DFT results

InGaZnO4 in the amorphous phase, O atom (bonded to 2 In and 1 Ga; 3.93 Å from the defect) at an O vacancy holding one H (charge -1; as H on metal; the missing O was bonded to 1 Ga and 2 Zn; nearest metals Zn at 1.9 Å, Ga at 2.0 Å, Zn at 2.1 Å, Ga at 2.6 Å and Zn at 2.9 Å) by LAK on r²SCAN geometries (remark: such values missed their lab check; a learned potential made the glass; metals trap two of the electrons, and in HSE06 such forms are almost never as stable as charge +1; includes a lasting rearrangement of the glass) => ¹⁷O quadrupolar coupling constant C_Q 5.28 MHz